Computed values

Q: What does DFT (PBEsol) give for a Sb dopant on a Ru site (Sb_Ru) in B2 ruthenium aluminide (remark: not checked against measurements)?
A: The isotropic principal value of the elastic dipole (positive if it expands the crystal) is 12.4 eV.

Q: What does hybrid DFT (HSE06) give for a Cr interstitial (Cr_i) in diamond-cubic germanium (in its lowest form at each charge)?
A: The isotropic principal value of the elastic dipole (positive if it expands the crystal) (charge +1, Fermi level at the valence band top) is 6.1 eV.